r2SCAN run on cobalt monoboride (CoB) [Pnma] finished: Δa/a_0 in percent at a ΔV/V_0 of 1% = 0.44, per cent change in b-axis length for a unit-cell volume change of 1 per cent = 0.29, Δc/c (%) per 1% ΔV/V = 0.27
HSE06 + spin-orbit coupling run on La₃Si₆N₁₁ [P4bm], p-type carriers finished: Seebeck coefficient α for a doping density of 1e+18/cm³ at 600 K = 628 uV/K, Seebeck coefficient α for a doping density of 1e+19/cm³ at 600 K = 431 uV/K, Seebeck coefficient α for a doping density of 1e+20/cm³ at 600 K = 237 uV/K, Seebeck coefficient α for a doping density of 1e+21/cm³ at 600 K = 72 uV/K
r2SCAN run on Bi2TeO6 [P21/c] finished: rms vibrational amplitude of Bi in the a direction at 298 K = 0.093 Å, √⟨u_b²⟩ of Bi at 298 K = 0.112 Å, √⟨u_c²⟩ of Bi at 298 K = 0.099 Å, rms vibrational amplitude of Te in the a direction at 298 K = 0.075 Å, √⟨u_b²⟩ of Te at 298 K = 0.101 Å, √⟨u_c²⟩ of Te at 298 K = 0.090 Å
r2SCAN+U run on MgVO₃ [Cmcm], temp. 300 K finished: frequency ω at which the normalized cumulative κ_L of 100 nm grains reaches 50% = 105 cm-1, frequency ω at which the normalized cumulative κ_L of 100 nm grains reaches 90% = 476 cm-1
r2SCAN run on caesium chromate (Cs₂CrO₄) [Pnma] finished: mean on-site interatomic force constant (IFC) for Cs = 34 N/m, mean on-site interatomic force constant (IFC) for Cr = 1010 N/m, mean on-site interatomic force constant (IFC) for O = 249 N/m
r2SCAN + spin-orbit coupling run on MgGeSe₂ [P3̄m1], electron transport finished: Seebeck coefficient α for a doping density of 1e+18/cm³ at 900 K = -618 uV/K, Seebeck coefficient α for a doping density of 1e+19/cm³ at 900 K = -430 uV/K, Seebeck coefficient α for a doping density of 1e+20/cm³ at 900 K = -263 uV/K, Seebeck coefficient α for a doping density of 1e+21/cm³ at 900 K = -133 uV/K
r2SCAN run on brownmillerite-type dicalcium aluminate finished: largest electro-optic tensor element r_ij = 1.11 pm/V, maximum n³r = 6.32 pm/V, maximum electro-optic figure of merit n³r/ε (ε along the field) = 0.44 pm/V
r2SCAN+rVV10 and r2SCAN run on BaCa2SbAs [P4mm] finished: elastic constant C11 = 55.3 GPa, elastic constant C12 = 12.0 GPa, elastic constant C13 = 22.5 GPa, elastic constant C33 = 31.1 GPa, elastic constant C44 = 4.8 GPa, elastic constant C66 = 19.8 GPa
r2SCAN + spin-orbit coupling run on CdC₄N₂H₄Cl₂ [C2/m], electron transport finished: Seebeck coefficient α for a doping density of 1e+18/cm³ at 900 K = -715 uV/K, Seebeck coefficient α for a doping density of 1e+19/cm³ at 900 K = -516 uV/K, Seebeck coefficient α for a doping density of 1e+20/cm³ at 900 K = -319 uV/K, Seebeck coefficient α for a doping density of 1e+21/cm³ at 900 K = -132 uV/K
r2SCAN+rVV10 and r2SCAN run on beta-lead monoxide finished: phonon frequency ω of the mode with the highest Raman intensity = 147 cm-1, integrated intensity of the strongest Raman line as a percentage of the total = 59, scattering efficiency of the strongest Raman line = 2200 ×10⁻⁹ per cm per sr, Raman scattering efficiency dS/dΩ summed over all modes = 3700 ×10⁻⁹ per cm per sr, average high-frequency dielectric constant ε_∞ = 6.21
r2SCAN run on BaMg₃(CO₃)₄ [R32] (remark: without LO-TO splitting) finished: highest Γ-point phonon frequency = 1545 cm-1
r2SCAN+rVV10 run on orthorhombic silicon diselenide [Ibam], temp. 300 K finished: κ_L along a = 0.71 W m⁻¹ K⁻¹, lattice thermal conductivity along the b axis = 0.81 W m⁻¹ K⁻¹, lattice thermal conductivity along [001] = 15 W m⁻¹ K⁻¹
r2SCAN + spin-orbit coupling run on Ca₂Bi₂O₅ [P2₁/c], electron transport finished: Seebeck coefficient α for a doping density of 1e+18/cm³ at 900 K = -686 uV/K, Seebeck coefficient α for a doping density of 1e+19/cm³ at 900 K = -488 uV/K, Seebeck coefficient α for a doping density of 1e+20/cm³ at 900 K = -290 uV/K, Seebeck coefficient α for a doping density of 1e+21/cm³ at 900 K = -94 uV/K
r2SCAN + spin-orbit coupling run on BaAsSe₂ [C2], p-type carriers finished: Seebeck coefficient α for a doping density of 1e+18/cm³ at 300 K = 587 uV/K, Seebeck coefficient α for a doping density of 1e+19/cm³ at 300 K = 394 uV/K, Seebeck coefficient α for a doping density of 1e+20/cm³ at 300 K = 234 uV/K, Seebeck coefficient α for a doping density of 1e+21/cm³ at 300 K = 102 uV/K
r2SCAN+rVV10 run on Cu₃(SeO₃)₂Cl₂ [C2/m] (remark: has imaginary modes) finished: largest imaginary phonon frequency = -40 cm-1, phonon cutoff frequency = 853 cm-1
HSE06 run on AgC₃O₂N₄H₃ [P1̄] finished: optical dielectric constant = 2.89, refr. index = 1.70, optical anisotropy Δn = 0.208, reflectivity below the band gap = 0.067, electronic contribution to the polarizability = 12.2 Å³ per formula unit